DFT results

Q: What does DFT-PBEsol give for the strontium titanium manganese oxide Sr2TiMnO6 in P4/mmm, tetragonal (under uniaxial strain of +2% in the [100] direction, other dimensions fixed) (remark: not the ground state; doubtful)?
A: The electronic density of states near the Fermi level (within about 0.2 eV) is 0.123 states/eV per atom and the spin polarisation in the vicinity of the Fermi level is 61.70 %.

Task: estimate the DFT (LDA) result for cupric oxide in P42/mmc, tetragonal (at 8 gigapascals).
Answer: electronic density of states near the Fermi level (within about 0.2 eV) 0.555 states/eV per atom and Fermi velocity averaged over the Fermi surface 3.012 10⁵ m/s

Q: What does AM05 give for GeSiSn in Imm2, orthorhombic (remark: doubtful)?
A: The electronic density of states near the Fermi level (within about 0.2 eV) is 0.064 states/eV per atom.

Q: What does AM05 give for ordered W0.5Mo0.5 in R3, rhombohedral?
A: The electronic density of states near the Fermi level (within about 0.2 eV) is 0.487 states/eV per atom.

Q: What does DFT-PBE give for Cu3GeO4 in Cm, monoclinic?
A: The electronic density of states near the Fermi level (within about 0.2 eV) is 0.685 states/eV per atom, the spin polarisation in the vicinity of the Fermi level is -5.08 % and the largest local magnetic moment (spin contribution) is 0.401 Bohr magnetons.

Q: What does DFT-PBEsol give for MnFe2 in Cmme (+0.8% biaxial strain in the (100) plane)?
A: The electronic density of states near the Fermi level (within about 0.2 eV) is 1.268 states/eV per atom, the spin polarisation in the vicinity of the Fermi level is 47.64 %, the largest local magnetic moment (spin contribution) is 2.172 Bohr magnetons, the total energy per atom referenced to zero strain is 1.037 meV per atom and the average of the two in-plane principal stresses (tension taken as positive) is 2.060 GPa.

Q: What does DFT-PBE give for TiHfCN in R3m (+3.6% uniaxial strain along [0001], other dimensions held)?
A: The electronic density of states near the Fermi level (within about 0.2 eV) is 0.325 states/eV per atom, the Fermi velocity averaged over the Fermi surface is 6.166 10⁵ m/s, the total energy per atom referenced to zero strain is 20.37 meV per atom and the uniaxial stress (+ tensile, − compressive) is 16.26 GPa.

Q: What does DFT-PBE give for ordered Nb3Al0.5In0.5 in Pm-3, cubic?
A: The electronic density of states near the Fermi level (within about 0.2 eV) is 1.413 states/eV per atom.

Task: estimate the DFT-PBEsol result for the iridium vanadium ruthenium oxide IrV2RuO6 in R3, rhombohedral.
Answer: electronic density of states near the Fermi level (within about 0.2 eV) 0.559 states/eV per atom, spin polarisation in the vicinity of the Fermi level 99.98 % and largest local magnetic moment (spin contribution) 1.191 Bohr magnetons

Task: estimate the LAK result for the tantalum molybdenum nitride TaMo3N4 in P-3m1, trigonal.
Answer: electronic density of states near the Fermi level (within about 0.2 eV) 0.355 states/eV per atom

Q: What does DFT-PBEsol give for a two-dimensional (2D) nanosheet of zinc aluminum telluride?
A: The electronic density of states near the Fermi level (within about 0.2 eV) is 0.209 states/eV per atom.

Q: What does DFT (LDA) give for ordered Hf0.5Ti0.5MoSi2 in Pm, monoclinic?
A: The electronic density of states near the Fermi level (within about 0.2 eV) is 0.698 states/eV per atom.

Q: What does DFT-PBE give for a two-dimensional (2D) nanosheet of bismuth phosphide Bi3P4 (at the lattice parameters of Bi3Se4)?
A: The electronic density of states near the Fermi level (within about 0.2 eV) is 0.786 states/eV per atom.

Q: What does DFT-PBEsol give for BiO2 in P42/mnm?
A: The electronic density of states near the Fermi level (within about 0.2 eV) is 0.376 states/eV per atom.

Q: What does r2SCAN+D3(BJ) give for AsGa2InN2 in Cm, monoclinic?
A: The electronic density of states near the Fermi level (within about 0.2 eV) is 0.032 states/eV per atom.

Task: estimate the DFT-PBE result for AuAgZn2 in Fm-3m (+1.6% biaxial strain in the (001) plane).
Answer: electronic density of states near the Fermi level (within about 0.2 eV) 0.235 states/eV per atom, Fermi velocity averaged over the Fermi surface 14.29 10⁵ m/s and average of the two in-plane principal stresses (tension taken as positive) 0.338 GPa

Task: estimate the MS2 result for Fe6PtCo in P4/mmm (+3% biaxial strain in the (110) plane, other dimensions held).
Answer: electronic density of states near the Fermi level (within about 0.2 eV) 0.464 states/eV per atom, spin polarisation in the vicinity of the Fermi level -36.81 % and largest local magnetic moment (spin contribution) 2.899 Bohr magnetons

Q: What does DFT-PBEsol give for Pd4SiGe in P-6m2?
A: The electronic density of states near the Fermi level (within about 0.2 eV) is 0.471 states/eV per atom.

Task: estimate the rev-vdW-DF2 result for the mercury ruthenium phosphide HgRuP2 in R3m, rhombohedral (at 6 gigapascals).
Answer: electronic density of states near the Fermi level (within about 0.2 eV) 0.748 states/eV per atom and Fermi velocity averaged over the Fermi surface 3.969 10⁵ m/s

Task: estimate the DFT-PBE result for Fe7Co in Cmmm.
Answer: electronic density of states near the Fermi level (within about 0.2 eV) 0.872 states/eV per atom, spin polarisation in the vicinity of the Fermi level 32.66 % and largest local magnetic moment (spin contribution) 2.397 Bohr magnetons

Q: What does DFT-PBEsol give for the lanthanum silver vanadium oxide LaAgV2O6 in P4/mmm, tetragonal (at 8 gigapascals)?
A: The electronic density of states near the Fermi level (within about 0.2 eV) is 0.353 states/eV per atom, the spin polarisation in the vicinity of the Fermi level is 12.31 % and the largest local magnetic moment (spin contribution) is 0.576 Bohr magnetons.

Q: What does SCAN give for the bismuth selenide BiSe3 in R3m, rhombohedral?
A: The electronic density of states near the Fermi level (within about 0.2 eV) is 0.634 states/eV per atom and the Fermi velocity averaged over the Fermi surface is 6.682 10⁵ m/s.

Task: estimate the DFT-PBEsol result for lithium nickel oxide in R-3m, rhombohedral (at 10 gigapascals).
Answer: electronic density of states near the Fermi level (within about 0.2 eV) 0.604 states/eV per atom, Fermi velocity averaged over the Fermi surface 1.685 10⁵ m/s, spin polarisation in the vicinity of the Fermi level 99.91 % and largest local magnetic moment (spin contribution) 0.730 Bohr magnetons

Task: estimate the LAK result for the cadmium copper sulfide CdCu3S4 in P3m1, trigonal.
Answer: electronic density of states near the Fermi level (within about 0.2 eV) 0.659 states/eV per atom